DFT results

r²SCANh predicts that Ba₁₆FeGe₁₅Si₁₆ (R3) has a density of 4.93 g/cm³ and an energy above competing phases of 67 meV/atom.
r²SCAN predicts that AgZnGaTe3 (I-42d) has a density of 5.78 g/cm³, an energy above competing phases of 10 meV/atom and a cohesive energy of 2.74 eV/atom.
r²SCAN predicts that the Ca-Au-Ga compound Ca₄Au₃Ga (Pmm2) has a density of 6.73 g/cm³, an energy above competing phases of 25 meV/atom, a cohesive energy of 3.43 eV/atom and a states at Fermi level of 0.63 per eV per atom.
vdW-DF3-opt2 predicts that 1T'-TaTe₂ (C2/m) has a density of 9.22 g/cm³, an energy above competing phases of -41 meV/atom and a states at Fermi level of 0.36 per eV per atom. Experiment gives it a density of 9.16 g/cm³ (monoclinic).
r²SCAN+rVV10 gives the Zr-Sn compound ZrSn₃ (Pm-3m) a density of 7.87 g/cm³, an energy above competing phases of 310 meV/atom, a cohesive energy of 4.15 eV/atom and a states at Fermi level of 0.63 per eV per atom.
r²SCAN gives potassium aluminum oxide (K₃AlO₃) (C2/m) a density of 2.66 g/cm³, an energy above competing phases of -20 meV/atom and a cohesive energy of 4.27 eV/atom.
r²SCAN+rVV10 gives barium nickel silicide (Ba₂Ni₂Si) (R-3m) a density of 5.32 g/cm³, an energy above competing phases of 21 meV/atom, a cohesive energy of 4.17 eV/atom and a states at Fermi level of 0.57 per eV per atom.
r²SCAN predicts that platinum selenide (PtSe₂) (R-3m) has a density of 8.15 g/cm³, an energy above competing phases of -113 meV/atom and a cohesive energy of 4.04 eV/atom. In experiments on PtSe2 (P-3m1), the density is 9.53 g/cm³.
HSE06 gives bismuth molybdenum oxide (Bi₂MoO₆) (Aea2) a density of 7.85 g/cm³ and an energy above competing phases of -4 meV/atom. In the lab, Bi2MoO6 (γ, Pca21) shows a density of 8.25 g/cm³ (X-ray density, X-ray diffraction).
PBEsol gives Ti3CuO (Cmcm) a density of 5.83 g/cm³, an energy above competing phases of 15 meV/atom and a states at Fermi level of 0.77 per eV per atom.
r²SCAN predicts that Zr6Ti4Al3Sb3 (P-62m) has a density of 6.19 g/cm³, an energy above competing phases of -5 meV/atom, a cohesive energy of 5.09 eV/atom and a states at Fermi level of 0.52 per eV per atom.
r²SCAN gives terbium cobalt carbide (TbCoC₂) (Amm2) a density of 8.37 g/cm³, an energy above competing phases of 9 meV/atom and a states at Fermi level of 0.34 per eV per atom.
r²SCAN gives the Dy-Mn-Co compound Dy₃Mn₂Co₇ (R-3m) a density of 9.33 g/cm³, an energy above competing phases of 13 meV/atom and a states at Fermi level of 0.59 per eV per atom.
r²SCAN+rVV10 predicts that indium tin telluride (InSn₄Te₅) (R-3m) has a density of 6.54 g/cm³, an energy above competing phases of 17 meV/atom, a cohesive energy of 3.20 eV/atom and a states at Fermi level of 0.31 per eV per atom.
r²SCAN gives LuYO₂(O₂) (Cm) a density of 7.26 g/cm³, an energy above competing phases of 17 meV/atom and a cohesive energy of 6.51 eV/atom.
r²SCAN gives europium indium nitride (Eu₃InN) (Pm-3m) a density of 7.49 g/cm³, an energy above competing phases of 18 meV/atom, a cohesive energy of 3.54 eV/atom and a states at Fermi level of 2.23 per eV per atom.